DFT results

We ran r2SCAN+rVV10 on Cs2WS4 [Pnma] and found that its formation energy per atom is -1.2 eV atom⁻¹.

When Be2TeS [I-42d] is calculated with r2SCAN+rVV10, the formation energy per atom is -0.8 eV atom⁻¹.